According to r²SCAN, a random alloy of Ni3Pt0.5Al0.5 (Pm-3m) has a mean sizes of spin moments in atomic spheres (Ni) of 0.60 μB and a mean sizes of spin moments in atomic spheres (Pt) of 0.28 μB.

At the r²SCAN level, a neutral missing Co atom in Fe7Co (Immm) (Co-rich) shows a unrelaxed formation energy of 2.90 eV and a change of net moment of -1 μB.